Calculated properties

Compound, Symmetry, Theory, Result
KNi4P3, "P4/mmm, tetragonal", r2SCAN, density 4.84 g/cm³; energy above competing phases 30 meV/atom; cohesive energy 4.24 eV/atom; states at Fermi level 0.62 per eV per atom
Er12Os7, "P-3, trigonal", r2SCAN, density 13.13 g/cm³; states at Fermi level 0.466 per eV per atom
Ba5SrMg2Si4O16, P3m1, r2SCAN, density 5.07 g/cm³; energy above competing phases 9 meV/atom; cohesive energy 6.05 eV/atom
KCr6Te8, "P-3, trigonal", r2SCAN, density 5.70 g/cm³; energy above competing phases 36 meV/atom; cohesive energy 3.16 eV/atom; states at Fermi level 0.37 per eV per atom